Computed values

compound	system	method	remark	areal density of contacts between titanium in the film and oxygen in the electrode [per nm²]	minimum Ti(film)–O(electrode) interatomic distance d_min [Å]	average Ti(film)–O(electrode) contact distance [Å]	areal density of contacts between oxygen in the film and iridium in the electrode [per nm²]	minimum O(film)–Ir(electrode) interatomic distance d_min [Å]	average O(film)–Ir(electrode) contact distance [Å]
PbTiO3(001) slab in the tetragonal P4mm phase between two O-terminated IrO2(110) contacts held at equal potential	11 cation planes thick, ending in TiO2, rutile IrO2 strained to fit the film, abrupt single-domain model, at the interface that the polarization points toward	r2SCAN+rVV10	not checked against measurements; an electrode reconstructed; the film reconstructed here	8.0	1.85	1.99	4.0	1.99	2.04